DFT results

crystal, space group, system, method, remark, result
hexagonal Si2CGe, P6_3mc, -, GGA-PBE, -, lattice constant a 3.455 Å; lattice constant c 11.92 Å
trigonal SrZn2AsSb, P3m1, -, revPBE, -, volume 26.5 Å³/atom
orthorhombic NbMo3S8, Pmm2, "Bi substituting for Mo (site 1 of 3), 1 in 6", GFN1-xTB (tight binding), doubtful: it relaxed to a cell whose proportions differ from the given one's by over 8%, density of states within about 0.4 eV of the Fermi level 0.523 states/eV per atom
CoNiSi4, P4/mmm, "(101) surface, 9.3 Å film", GGA-PBE, -, surface energy 1.27 J/m2
tetragonal WMo2(110) surface, I4/mmm, 4.4 Å film, EAM (force field), -, surface energy 2.31 J/m2
orthorhombic IrPtGeSi, Pmn2_1, -, PW91, doubtful: it includes the strain energy of another functional's geometry, formation energy -0.49 eV/atom
orthorhombic La2ScS3, Immm, -, GGA-PBE, -, density of states within about 0.4 eV of the Fermi level 0.536 states/eV per atom; energy of mixing from LaS and ScS in the Fm-3m structure 80.38 meV/atom
Suzuki-type Li6MgCl8, Fm-3m, "neutral Cl vacancy (5-fold site), 30-atom cell, from the pure elements", GGA-PBE, doubtful: it includes the strain energy of another functional's geometry, formation energy 4.35 eV
cubic Zn4Te3S, P-43m, -, GGA-PBE, -, density 5.203 g/cm³; mean distance to the nearest neighbour 2.517 Å; lattice constant a 5.999 Å; mean distance from Te to its 4 nearest neighbours 2.657 Å; mean distance from S to its 4 nearest neighbours 2.433 Å
trigonal CdMgTe2, P3m1, -, r2SCANh, -, calculated widest gap near the Fermi level 2.253 eV; calculated gap between filled and empty levels 2.253 eV
2H-GaSb, -, "Te substituting for Sb, 5.56% Te", GGA-PBE, -, lattice constant a 4.413 Å; lattice constant c 7.196 Å; mean distance from the doped site to its 4 nearest neighbours 2.798 Å; change in volume per atom 1.117 %
monoclinic CdBiO2Cl, P2_1/m, -, HSE06@PBE, -, calculated smallest direct gap 4.165 eV